Computed values

At the r2SCAN+rVV10 level, bcc Ta(211) surface shows a surface energy γ of 3.25 J/m². Experimentally, Ta (Im-3m) has a mean surface energy of 2.5 J/m² (at the melting point). At the r2SCAN+rVV10 level, In$_8$Sc$_7$CaTe$_{16}$ (C2/m, monoclinic) shows a bulk modulus B of 39 GPa. According to r2SCAN+rVV10, Hf$_2$CaSrO$_6$(100) surface (Pmc2$_1$, orthorhombic) has an ionization energy of 5.13 eV. At the r2SCAN meta-GGA level, Al$_2$HgS$_3$ (P$\bar{3}$m1, trigonal) shows a theoretical density of 4.35 g cm⁻³, a cohesive energy (E$_{coh}$) of 3.75 eV/atom and a DOS at E$_F$ of 0.08 per eV per atom. At the HSE06 hybrid DFT level, SiTeCl$_2$ (Cmcm, orthorhombic) shows a V/N of 39.8 A^3/atom. According to HSE06 hybrid DFT, Nd$_3$La$_5$O$_{12}$ (P3m1, trigonal) has a V/N of 16.0 A^3/atom. At the r2SCAN+rVV10 level, AgIn(CO3)2 (P63/m) shows a theoretical density of 4.88 g cm⁻³, a ΔE vs. competing phases of 5 meV/atom and a cohesive energy (E$_{coh}$) of 5.24 eV/atom. According to a learned potential, on slabs that it relaxed and DFT didn't, K2NaNbF6 (I4/m) has a Wulff-averaged surface energy from slabs optimized by a machine learning interatomic potential without DFT relaxation of 0.48 J/m², a relative area of the predominant {hkl} family on the equilibrium crystal shape (ECS), from MLIP-optimized slabs without DFT reoptimization of 30 %, a Wulff shape flatness (MLIP-relaxed slabs, no DFT relaxation) of 1, a Wulff shape elongation (MLIP-relaxed slabs, no DFT relaxation) of 1.12 and a sphericity of the equilibrium crystal shape from slabs relaxed with a machine-learning potential rather than DFT of 0.96.